Compound, System, Theory, Remark, Transition-state energy referenced to the vapour-phase reactant [eV]
decomposition of surface-bound CH₃CH₂OH to surface-bound CH₃CHOH and H on Mo(110) with 1.8 coadsorbed CH₂CHCHCH₂ per nm², slab area 1.12 × 10⁻¹⁴ cm² per cell, RPBE//rev-vdW-DF2, any barrier to entering the layer is left out, 0.86
dissociation of adsorbed Ru(acac)3 into adsorbed Ru(CH₃C(O)CHC(CH₂)O)(acac)2 and adsorbed H on Ru(0001), acac: acetylacetonate, r2SCAN+rVV10//rev-vdW-DF2, the same calculation in rev-vdW-DF2 missed its lab check, -3.75